First-principles data

When monoclinic F<sub>5</sub>LiV (C2/c) (non-spin-polarized) is calculated with PBE0, the computed band gap is 0.00 eV.
We ran PW91 on rutile MgF2 (P42/mnm) (-1.5% biaxial strain in the (001) plane) and found that its computed band gap is 6.87 eV. Experiment gives unstrained MgF2 (P42/mnm) a band gap of 12.0 eV.